Computed values

the reaction Hf(CH3O)(MeCp)2(CH3)* → Hf(cyclo[C(CH2)CHCHCHCH])(CH3O)(MeCp)(CH3)* + H* on Hf/N-terminated HfN(100) was studied in r2SCAN+rVV10//rev-vdW-DF2 (remark: this method puts whole depositions too far uphill; an adsorbate's ring lies on the surface, and has nearly left its metal), where its reaction energy with each species adsorbed separately equals -1.55 eV. Within LAK ΔSCF on r2SCAN geometries, a Hf atom (bonded to 4 O at 2.01 to 2.10 Å, 1 H at 2.29 Å and 1 N at 2.43 Å; bonded to the added H; 2.5 Å into the monoclinic HfO2(001) from the electrode's outer plane) at interstitial H (1.8 Å into the monoclinic HfO2(001) from the electrode's outer plane) in a stack of TaN(001)/m-HfO₂(001)/TaN(001) MIM structure (remark: atoms' shifts narrowly missed their lab check; one small model of the interface; the stack has a lower, rebuilt form; a final state screened by an electron from the metal, up to 1 eV under the poorly screened one; the oxide's binding energies are probably too high) is found to have a Hf 4f BE shift vs. HfF₄(g) (solid from EF, gas from E_vac) of -7.71 eV.